Simulation summary

ordered TlBr0.8I0.2 in C2/m, monoclinic, (100) surface plane, thickness t = 13.5 Å by DFT-r2SCAN => surface energy 0.20 J/m2
modified spinel Zn2SiO4, silver-for-zinc substitution (site 2 of 3), sublattice concentration 1/8 by AM05 (remark: doubtful: it includes the strain energy of another functional's geometry) => substitution energy 3.86 eV
Pd5Mg2P2 in P4/mmm, tetragonal, lithium-for-palladium substitution (14-fold site), sublattice concentration 1/20 by MACE-MPA-0 (machine-learned potential) => substitution energy 0.09 eV
Cs4BeP2 in R-3m, (11-20) surface, 9.0 Å film by HLE17 => ionization energy 2.67 eV
RbO2 in C2/c, monoclinic, (010) surface plane, thickness t = 6.8 Å by TASK => work function 3.30 eV
GaIn5P4As2 in P-4m2, tetragonal, neutral indium vacancy (next to 4 As), 24-atom supercell, referenced to the pure elements by DFT-PBEsol => defect formation energy 3.23 eV
MoTi2V2C5 in R3m, rhombohedral, neutral carbon vacancy (site 2 of 5), supercell of 40 atoms by DFT-PBEsol (remark: doubtful: the cells may differ in a second way, such as a distortion that only some of them made, so their differences needn't come from the stated change) => density of states within about 0.4 eV of the Fermi level 0.401 states/eV per atom
ordered InP0.5Sb0.5 in I-42d, tetragonal by CAM-B3LYP => calculated band gap 2.85 eV
Mg5CdS6 in C2/m, (010) surface, 5.5 Å film by DFT-PBEsol => calculated band gap 0.30 eV
In2Ir2Sr in P4/nmm, tetragonal, neutral iridium vacancy (4-fold site), supercell of 30 atoms by HSE12s => density of states within about 0.4 eV of the Fermi level 0.371 states/eV per atom
Mg2HfTi3O10 in Cm, neutral Ti vacancy (site 3 of 3), 48-atom cell, from the pure elements by MACE-MPA-0 (machine-learned potential) => defect formation energy 11.95 eV
Al5Ga2P7 in Imm2, orthorhombic, silicon-for-gallium substitution, sublattice concentration 1/4 by DFT-HSE06 => calculated widest gap near the Fermi level 1.806 eV, calculated gap between filled and empty levels 0.000 eV
CuAgK2Te2 in P-6m2, hexagonal, radium-for-potassium substitution, sublattice concentration 1/8 by PET-MAD-S 1.6 (machine-learned potential) => substitution energy -0.61 eV
ordered Ga0.25Al0.75P0.5Sb0.5 in Cm, monoclinic, (010) surface plane, thickness t = 6.2 Å by HISS => calculated band gap 1.04 eV
GaCoIrV in F-43m, cubic, gold-for-cobalt substitution, sublattice concentration 1/8 by DFT-PBEsol => substitution energy 1.55 eV
MoV2O6 in P42/mnm, tetragonal, (101) surface plane, thickness t = 8.1 Å by vdW-DF-cx => ionization energy 5.66 eV
ordered TiMnRhGa0.5Al0.5 in P-4m2, tetragonal, neutral aluminum-on-gallium antisite, supercell of 32 atoms by DFT-r2SCAN (remark: doubtful: the cells may be in different spin or electronic states, so their differences needn't come from the stated change) => density of states within about 0.4 eV of the Fermi level 0.534 states/eV per atom, spin polarisation near the Fermi level -59.94 %, net spin moment of the cell 8.234 μB, largest spin moment on one atom 1.645 μB
Ir3Ru2NiBa3Sb4As2 in C2, monoclinic by r2SCAN+rVV10 => density of states within about 0.4 eV of the Fermi level 0.559 states/eV per atom
KSnF3 in P21/m, Na substituting for K, 1 in 6 by DFT-r2SCAN => substitution energy 0.41 eV
PbCO2Cl in C2/m, monoclinic, phosphorus-for-carbon substitution, sublattice concentration 1/8 by DFT-r2SCAN (remark: doubtful: the cell's symmetry or starting geometry may have kept it from a lower structure) => substitution energy 0.31 eV
Ni2Ge in P63/mmc, Pd substituting for Ge, 1 in 12 by DFT-r2SCAN => density of states within about 0.4 eV of the Fermi level 0.602 states/eV per atom
Mg4BeZnS4Se2 in Amm2 by DFT-PBEsol => mean distance from Be to its 6 nearest neighbours 2.525 Å
hexagonal WSi2 in P6222, La substituting for W, 1 in 9 by DFT-PBEsol => substitution energy 3.71 eV
MoNb2Zr in P4/mmm, tetragonal by DFT-r2SCAN => volume 18.5 Å³/atom
VPbO3Cl in Pnma, orthorhombic, neutral oxygen vacancy (2-fold site), supercell of 48 atoms by DD-RSH-CAM => calculated gap between filled and empty levels 3.550 eV, net spin moment of the cell 2 μB, largest spin moment on one atom 0.797 μB
MgPtPdAu in Pmmm, Cd substituting for Mg, 1 in 8 by HISS => density of states within about 0.4 eV of the Fermi level 0.332 states/eV per atom
SnGe4Si in I-4m2, tetragonal, (100) surface plane, 6.1 Å thick hydrogen-passivated film by LAK => ionization energy 4.61 eV
LaU3As4 in Pm-3m by DFT-PBEsol => density of states within about 0.4 eV of the Fermi level 2.435 states/eV per atom, spin polarisation near the Fermi level 75.45 %, shear modulus (Hill average) 38.26 GPa, Young's modulus (Hill average) 100.7 GPa, highest zone-centre vibration of the computed cell 231.3 cm⁻¹, largest spin moment on one atom 2.037 μB
thortveitite-type V2Cd2O7 by DFT-HSE06 => calculated band gap 4.10 eV
YHf2Zr3N6 in C2/m by DFT-PBEsol => bulk modulus 255 GPa
RbCl in R3m, rhombohedral, selenium-for-chlorine substitution (site 2 of 2), sublattice concentration 1/14 by DFT-HSE06 (remark: doubtful: two programs disagree under PBEsol) => largest spin moment on one atom 0.832 μB
PtCo3Rh, (11-20) thin film, ≈8-Å-thick layer by HISS (remark: doubtful) => work function 4.30 eV